The (110) surface of Zn-Al compound ZnAl (P4/mmm, No. 123) (slab thickness = 9.9 Å) was studied in rev-vdW-DF2, where its density of states within about 0.2 eV of the Fermi energy equals 0.373 states/eV per atom. Within r2SCAN, the (110) surface of zirconium niobium oxide (ZrNbO4) (I41md, No. 109) (slab thickness = 7.2 Å) is found to have an E_vac − EF of 3.98 eV. An Au(Ni) center in Mg-Ti-Ni compound MgTiNi4 (F-43m, No. 216) (on 1 of 16 sublattice sites) was studied in r2SCAN, where its ΔE_sub equals 0.44 eV. Within r2SCAN, the Rh-Ni compound Rh3Ni (I4/mmm, No. 139) (remark: doubtful) is found to have an average volume per atom of 13.1 Å^3/atom. A sheet of AsSBr (P21/m) (2 layers) was studied in PET-OMAD-S+D3(BJ) (machine-learned potential), where its cleavage energy Ecl equals 0.40 J m⁻². Within r2SCAN+D3(BJ), the (100) surface of strontium magnesium platinum silicide (SrMg2PtSi) (I4mm, No. 107) (slab thickness = 8.8 Å) is found to have an E_vac − EF of 3.40 eV. Within PET-MAD-S 1.6 (machine-learned potential), the (10-11) surface of Pd-Ag compound Pd7Ag6 (R-3m, No. 166) (slab thickness = 8.8 Å) is found to have a surface energy γ of 1.19 J m⁻². A neutral Au vacancy (site 2 of 4) in Au4AgCu2Sn5 (P3m1) (36-atom cell, from the pure elements) was studied in PBEsol, where its defect formation enthalpy ΔHf equals 0.62 eV. A Cu(Al)× center in Pt-Cu-Al compound PtCu2Al (C2/m, No. 12) (supercell size: 36 atoms) was studied in r2SCAN+SOC, where its density of states within about 0.4 eV of the Fermi energy equals 0.299 states/eV per atom. A sheet of ZrTeS4 (P2/m) (4 layers) was studied in r2SCAN+rVV10, where its calculated minimum direct band gap equals 1.308 eV. Within r2SCAN, Ga2SbS4 (I4/m, No. 87) is found to have an a-axis lattice constant of 7.396 angstrom and a c of 6.090 angstrom. A Co(Si)× center (site 2 of 3) in calcium cobalt platinum silicide (Ca2CoPt3Si4) (P-4m2, No. 115) (relative to the pure elements, supercell of 30 atoms) was studied in r2SCAN+rVV10 (remark: doubtful: it includes the strain energy of another functional's geometry), where its defect formation enthalpy ΔHf equals 1.38 eV. A Si(Al) center in GaAl2BP4 (Amm2, No. 38) (on 1 of 8 sublattice sites) was studied in PET-MAD-S 1.6 (machine-learned potential), where its ΔE_sub equals 0.62 eV. A neutral Mn-on-Ge antisite in a sheet of Mn2GeI6 (36-atom cell) was studied in r2SCAN+rVV10 (remark: not the ground state), where its calculated widest DOS gap near the Fermi level EF equals 2.475 eV and its calculated energy of the lowest unoccupied state relative to the highest occupied state equals 2.475 eV. Within r2SCAN+rVV10, MnNi4Si2Ge4 (I-42m, No. 121) (remark: doubtful: it includes the strain energy of another functional's geometry) is found to have a formation enthalpy of -0.15 eV per atom. strontium lead titanium oxide (SrPbTi6O14) (Pm, No. 6) was studied in PBEsol, where its threshold energy for strong absorption (10 per micrometer) equals 3.159 eV, its reflectance at 589 nm equals 21.70 %, its refractive index at 589 nm equals 2.744, its extinction coefficient at 589 nm equals 0.000, its refractive index at 193 nm equals 2.319 and its extinction coefficient at 193 nm equals 1.318.